First-principles data

indium gallium zinc oxide (InGaZnO4) in P2/m, defect pair of an In vacancy defect and a W atom occupying an In lattice site (Vac_In–W_In), Ga and Zn ordered in rows, charge +1, spin 1/2, on the In site with 6 O at a mean 2.19 Å and the In site with 6 O at a mean 2.19 Å, about C1 symmetry, nucleus: In with 6 O at 2.09 to 2.28 Å, 2.23 Å from the atom with the most spin
functional: DD-PBE0 on HSE06 geometries
remark: the isotropic part lacks core polarization
isotropic ¹¹⁵In hyperfine coupling a: -72.5 MHz
axial ¹¹⁵In hyperfine coupling b (A∥ = a + 2b): -2.10 MHz

bixbyite indium sesquioxide in Ia-3, defect pair of an O vacancy defect and a Mg atom occupying an In lattice site (Vac_O–Mg_In), charge +2, spin 1/2, on the In site with 6 O at a mean 2.19 Å, about C1 symmetry, nucleus: In with 5 O at 2.10 to 2.21 Å, 2.61 Å from the atom with the most spin
functional: DD-PBE0 on HSE06 geometries
remark: the isotropic part lacks core polarization
isotropic ¹¹⁵In hyperfine coupling a: -150 MHz
axial ¹¹⁵In hyperfine coupling b (A∥ = a + 2b): 1.11 MHz